Formula & System & Method & Remark & Computed gap between the filled and empty levels at Γ (in a periodic sheet of 94 atoms) [eV] \\
\hline
one Cl2 molecule on free-standing monolayer h-BN with a ten-atom hole (two fused rings) whose 8 rim atoms each carry one H & the relaxed defect's two sides differ, and one is called the upper, in its physisorption well on the upper side & HSE06-D3(BJ) on r²SCAN+rVV10 geometries & the molecule can also react with the sheet & 3.59 \\